DFT results

[LAK with a full core hole on r2SCAN geometries] amorphous-phase InGaZnO₄, O atom (neighbours Ga at 1.97 Å (which has 5 O), In at 2.06 Å (5 O), Ga at 2.17 Å (5 O), In at 2.22 Å (6 O)), defect-free, melt-quenched sample 8, broadened by 1 eV, energy scale aligned to the experimental peak of ZnO (remark: not checked against measurements; a learned potential made the glass): X-ray absorption cross-section σ at O K-edge peak 1 of 3 = 1.38 Mb, O K-edge XAS intensity at the top of peak 2 of 3 (as a cross section) = 0.49 Mb, O K-edge absorption cross section at the 3rd of 3 peaks = 0.69 Mb
[r²SCAN] alpha-quartz SiO2 (P3221), C on O's site next to Ge on Si's site, charge -1, C1 symmetry, local vibrational mode: the only one, an asymmetric Si-C-Ge stretch, in a phonon gap (remark: its lab check passed, but had no case like this): harmonic frequency ω = 1028 cm-1, ω_harm (¹²C → ¹³C at the defect's C) = 1002 cm-1